First-principles data

LAK run on Ti5Al2C3 (R-3m), Pb substituting for Al, 25% Pb finished: DOS within ~0.4 eV of E_F = 0.316 states/eV per atom
r2SCAN meta-GGA run on MgTiCo6C2 (P4/mmm) finished: DOS within ~0.4 eV of E_F = 0.590 states/eV per atom
GGA-PBE run on HfZr3Si4 (Pm) finished: DOS within ~0.4 eV of E_F = 0.312 states/eV per atom
GGA-PBEsol run on Pt2Pd2GeSi3 (Pm), substitutional gallium on the silicon site (site 2 of 3), 16.7% Ga doping finished: DOS within ~0.4 eV of E_F = 0.240 states/eV per atom